Calculated properties

[r²SCAN] palladium silicide (P-62m), Y dissolved, chemical potentials bounded by the elemental phases or spontaneous vacancy formation, competing compounds not considered (remark: this method missed its lab check): Pd-rich equilibrium activation enthalpy of diffusion via V_Pd, with its most stable site as the zero of energy = 3.93 eV, equilibrium activation energy Q for diffusion via Pd vacancies in the Si-rich limit, measured from its lowest-energy site = 1.43 eV